Computed values

Compound & System & Method & Remark & IR intensity per cell from the dynamic dipole normal to the surface [km/mol] \\
\hline
α-cristobalite SiO$_{2}$(101) surface with 4.9 single silanol groups per nm² & band of the bend of OH bonded to Si (one mode per cell) at the reacting site before the step Hf-O-H* + GaMe3 → Hf-O-GaMe2* + CH4 (earlier: HfCl4 binds at O-H and loses Cl as HCl, then H2O replaces the grafted group's Cl with OH, releasing HCl (three times)), 1.6 nm² cell & rev-vdW-DF2 & not checked against measurements & 25 \\